Q: What does DFT-LDA give for lanthanum-doped HfO₂ in the polar Pca2_1 phase, La on 6.25% of cation sites with compensating V_O on 1.56% of O sites (in-plane cell vectors of the polar phase's (111) plane scaled by -1% biaxial strain, own orientation of lowest energy, one special quasi-random Hf₃₀La₂O₆₃ cell) (remark: not checked against measurements)?
A: The smallest of the three pseudocubic lattice parameters is 4.985 Å, the second-longest pseudocubic lattice parameter is 5.035 Å and the largest pseudocubic lattice parameter is 5.186 Å.